Calculated properties

amorphous InGaZnO4 generated with a cooling rate of 270 K/ps, O atom (bonded to 1 In, 1 Ga and 1 Zn; 2.75 Å from the defect) at an O vacancy (charge +2; the missing O was bonded to 2 In and 2 Zn; nearest metals Zn at 1.6 Å, Zn at 1.9 Å, In at 2.5 Å, In at 2.6 Å and Ga at 3.0 Å) by HSE06 on r²SCAN geometries (remark: such values missed their lab check; a learned potential made the glass; includes a lasting rearrangement of the glass; the sign means little, as η is near 1) → ¹⁷O quadrupolar coupling constant C_Q -4.15 MHz
alpha-quartz O2Si (space group P3221, #154), complex formed by hydrogen at an interstitial site and a silicon vacancy defect (H_i–Vac_Si), charge 0, spin 1/2, about C1 symmetry, nucleus: Si with 4 O at 1.60 to 1.61 Å, 4.09 Å from the atom with the most spin by HSE06 hybrid DFT → local spin population from Voronoi analysis 0.000 electrons